First-principles data

Within RPBE + defect scattering theory, S at a vacancy of Al near Al on Cu's site in Al₂Cu in #140 (remark: not checked against measurements) is found to have a residual resistivity in the dilute limit (averaged over directions) of 11.8 μΩ cm per at.%.
the elementary step SiH₃CH₃* → SiH₂CH₃* + H* on the Si termination of CoSi₂(111) at 9.9 nm⁻² Cl precoverage (A = 1.12 nm²) was studied in rev-vdW-DF2 (remark: the layer has a lower arrangement that the search missed; the surface itself rearranges; the layer rearranges into a higher form than its reference, and a lower one may exist; may include a further rebuilding of the surface), where its Si-H distance in the transition state (breaking bond) equals 1.96 Å, its magnitude of the transition state's imaginary frequency (rigid slab) equals 989 cm-1, its net Bader charge on the adsorbate in the transition state equals -0.12 e and its zero-point correction to the forward barrier equals -0.05 eV.